DFT results

a δ′-niobium nitride(10-10) slab (thickness t = 7.8 Å) was studied in rev-vdW-DF2 (remark: doubtful: it includes the strain energy of another functional's geometry), where its surface energy per unit area equals 2.54 J m-2.